Simulation summary

1. thermal ALD of CoSi2 from sequential [Co(iPr-amd)2] and then SiH2I2 pulses on mixed Co/Si-terminated CoSi2(110), doses: 10 Pa for 2 s then 100 Pa for 10 s, with 5 s purges, iPr-amd: N,N'-diisopropylacetamidinate: a mean-field microkinetic model on RPBE//rev-vdW-DF2 (worse than guessing on published processes) (remark: this model missed its lab check; the precursor already loosens a ligand as it lands; the model has no sink for the precursor's carbon, so any that stays limits growth; the precursor may be bound too weakly, as this method favours another spin; no growth of CoSi2; that may be false, as this functional puts deposition too far uphill; not yet steady) net Co loading per cycle at T = 400 °C 0.0053 atoms/nm², net Si loading per cycle at T = 400 °C 0.011 atoms/nm²